At the DFT-PBEsol level, MgHg2Zn2Te5 (R3m, #160) shows an energy of formation of -0.4 eV per atom.

According to RPA@r²SCAN, SnSiSSe3 (P3m1, #156) has an energy of formation of -0.4 eV per atom.

At the DFT (r2SCAN) level, Nd2Ni2GeSi (P-6m2) shows an energy of formation of -0.7 eV per atom.

According to DFT-PBEsol, Zr8Pt2CuNi (I4/mmm, #139) has an energy of formation of -0.5 eV per atom.

At the DFT-PBEsol level, Zr3FeRh2 (P4/mmm, #123) shows an energy of formation of -0.6 eV per atom.

At the MACE-MPA-0 (machine-learned potential) level, Sr2ScSbO6 (I4/m, #87) shows an energy of formation of -2.9 eV per atom.

At the r²SCAN+SOC level, Au2Pd2SnSb (R3m, #160) shows an energy of formation of -0.1 eV per atom.

According to RPA@r²SCAN, SrNiH6 (R-3m) has an energy of formation of -0.2 eV per atom.

At the DFT (r2SCAN) level, SrZn5 (P6/mmm, #191) shows an energy of formation of -0.2 eV per atom.

At the PET-OMat-S+D3(BJ) (machine-learned potential) level, CdIn2GeAs4 (I-42m, #121) shows an energy of formation of -0.1 eV per atom.

According to hybrid DFT (HSE06), MgCd2Te3 (P3m1) has an energy of formation of -0.7 eV per atom.

According to optB86b-vdW, Y2NiZn (P4/mmm) has an energy of formation of -0.4 eV per atom.

According to AM05, Ga2Al2In3P7 (Imm2, #44) (remark: doubtful: it includes the strain energy of another functional's geometry) has an energy of formation of -0.3 eV per atom.

According to rSCAN, Pt3Cu (Cmmm, #65) has an energy of formation of -0.1 eV per atom.

According to AM05, Ta2Nb2GeSi (P4mm, #99) has an energy of formation of -0.4 eV per atom.

According to PET-OMat-S (machine-learned potential), Ga3PAsSb (Cm, #8) has an energy of formation of -0.3 eV per atom.

According to PET-OMat-S (machine-learned potential), Hf3NbS8 (P-3m1, #164) (remark: doubtful: it includes the strain energy of another functional's geometry) has an energy of formation of -1.4 eV per atom.

At the DFT (LDA) level, Zr2CrN (R-3m, #166) (remark: doubtful: it relaxed to a cell whose proportions differ from the given one's by over 8%) shows an energy of formation of -0.7 eV per atom.

According to PET-OMat-S (machine-learned potential), Y3Au2In (P4/mmm) has an energy of formation of -0.8 eV per atom.

At the DFT (r2SCAN) level, TiTaGe2 (Pmmm, #47) shows an energy of formation of -0.3 eV per atom.

At the DFT-PBEsol level, ZrTaP (P-62m, #189) shows an energy of formation of -1.0 eV per atom.

According to hybrid DFT (HSE06), Ir2NiGa (P4/mmm) has an energy of formation of -0.3 eV per atom.

According to PET-OMAD-S (machine-learned potential), YScAlN3 (P3m1, #156) has an energy of formation of -1.6 eV per atom.

At the RPA@r²SCAN level, KHF (C2/m) (remark: doubtful: it includes the strain energy of another functional's geometry) shows an energy of formation of -1.9 eV per atom.